Computed values

DFT-r2SCAN predicts that WMnAs2 (Pmn21) has a (ρλ)_max (worst transport axis) of 48.0 ×10⁻¹⁶ Ω m² and a transport spin polarization of -11 %. DFT-r2SCAN gives CoIr3 (R-3m) a (ρλ)_max (worst transport axis) of 7.65 ×10⁻¹⁶ Ω m² and a transport spin polarization of 2 %. DFT-r2SCAN gives CuPt12Pd3 (P4/mmm) a (ρλ)_max (worst transport axis) of 8.72 ×10⁻¹⁶ Ω m² and a transport spin polarization of 5 %. DFT-r2SCAN gives CoMg4Y (Pmma) a (ρλ)_max (worst transport axis) of 42.4 ×10⁻¹⁶ Ω m² and a transport spin polarization of 47 %. r²SCAN+rVV10 predicts that Pa2Se4Br (Ima2) has a (ρλ)_max (worst transport axis) of 830 ×10⁻¹⁶ Ω m² and a transport spin polarization of 100 %. DFT-r2SCAN predicts that Pd3Zn4 (Immm) has a (ρλ)_max (worst transport axis) of 16.6 ×10⁻¹⁶ Ω m². DFT-r2SCAN gives Zn6CuZr2 (P-3m1) a (ρλ)_max (worst transport axis) of 13.9 ×10⁻¹⁶ Ω m². DFT-r2SCAN gives Zn5Au6 (Immm) a (ρλ)_max (worst transport axis) of 12.3 ×10⁻¹⁶ Ω m². DFT-r2SCAN predicts that AlAuCu4 (C2/m) has a (ρλ)_max (worst transport axis) of 8.63 ×10⁻¹⁶ Ω m². DFT-r2SCAN gives SnTa2Hf (P21/m) a (ρλ)_max (worst transport axis) of 36.0 ×10⁻¹⁶ Ω m². DFT-r2SCAN gives Mg41Ce5 (I4/m) a (ρλ)_max (worst transport axis) of 47.5 ×10⁻¹⁶ Ω m² and a transport spin polarization of -6 %. DFT-r2SCAN gives RuNi2S4 (Imma) a (ρλ)_max (worst transport axis) of 28.1 ×10⁻¹⁶ Ω m² and a transport spin polarization of -11 %. DFT-r2SCAN gives Al14Ca13 (C2/m) a (ρλ)_max (worst transport axis) of 71.2 ×10⁻¹⁶ Ω m². DFT-r2SCAN predicts that Ti2Sc4Ge3N3 (C2/c) has a (ρλ)_max (worst transport axis) of 45.4 ×10⁻¹⁶ Ω m². DFT-r2SCAN predicts that Sr2RhPt (Amm2) has a (ρλ)_max (worst transport axis) of 53.2 ×10⁻¹⁶ Ω m². DFT-r2SCAN predicts that Zn6Cu3Sc (P21/c) has a (ρλ)_max (worst transport axis) of 16.2 ×10⁻¹⁶ Ω m². DFT-r2SCAN predicts that Sn4Au2Na3 (C2/m) has a (ρλ)_max (worst transport axis) of 80.8 ×10⁻¹⁶ Ω m². DFT-r2SCAN predicts that PtIrCrV (Pmmm) has a (ρλ)_max (worst transport axis) of 11.3 ×10⁻¹⁶ Ω m² and a transport spin polarization of -19 %. DFT-r2SCAN gives SnAu2Ca8 (C2/m) a (ρλ)_max (worst transport axis) of 49.7 ×10⁻¹⁶ Ω m². DFT-r2SCAN predicts that SnRu5Sc4 (P4/mmm) has a (ρλ)_max (worst transport axis) of 18.8 ×10⁻¹⁶ Ω m². DFT-r2SCAN predicts that InPd2Ho2 (P4/mbm) has a (ρλ)_max (worst transport axis) of 22.2 ×10⁻¹⁶ Ω m². DFT-r2SCAN predicts that Ga2Sn3 (R-3c) has a (ρλ)_max (worst transport axis) of 12.1 ×10⁻¹⁶ Ω m². DFT-r2SCAN predicts that MoNb6 (C2/m) has a (ρλ)_max (worst transport axis) of 7.42 ×10⁻¹⁶ Ω m². DFT-r2SCAN gives Zn2Cu5 (C2/c) a (ρλ)_max (worst transport axis) of 11.6 ×10⁻¹⁶ Ω m².